Computed values

With HSE06 on r2SCAN geometries, we obtain for an O atom (bonded to 2 Ga and 1 Zn; 2.45 Å from the defect) at an O vacancy holding one H (charge +1; as H on metal; the missing O was bonded to 2 Ga and 1 Zn; nearest metals Ga at 1.8 Å, Ga at 1.9 Å, Zn at 2.6 Å, Zn at 2.9 Å and Ga at 3.3 Å) in amorphous Ga-Zn oxide (Ga:Zn = 1:1) (remark: such values missed their lab check; a learned potential made the glass) a nuclear quadrupole coupling constant C_Q of ¹⁷O of 5.38 MHz.